DFT results

Crystal	Space group	Case	Method	Remark	Result
wurtzite GaN	P63mc	Ge on Ga's site next to interstitial N, net spin 1 μB at charge +1 and 0 μB at charge 0	HISS	this method missed its lab check	transition level above valence band (+1/0) 2.21 eV; transition level below conduction band (+1/0) 1.85 eV
monoclinic HfO2	P21/c	Si on Hf's site next to W on Hf's site, net spin 0 μB at charge +2 and 1 μB at charge +1	DD-r2SCAN	-	transition level above valence band (+2/+1) 3.50 eV; transition level below conduction band (+2/+1) 3.08 eV
4H-SiC	P6$_{3}$mc, hexagonal	pair made of a Mg atom occupying a Si lattice site and a Sc atom occupying a Si lattice site, global-minimum configuration found for each charge state	DD-r2SCAN	the spin is unsure; its two charges lie on unlike sites or axes; not checked against measurements	transition level above valence band (+1/0) 0.31 eV; pressure coefficient of the transition level's height above the valence band (+1/0) 0 meV/GPa; pressure coefficient of the transition level's depth below the conduction band (+1/0) 3 meV/GPa
zinc blende GaP	-	Nb atom occupying a Ga lattice site, spin magnetic moments of 2 and 1 μB in charge states 0 and -1, respectively	r2SCAN	the spin is unsure; this method missed its lab check	transition level above valence band (0/-1) 1.81 eV; transition level below conduction band (0/-1) 0.04 eV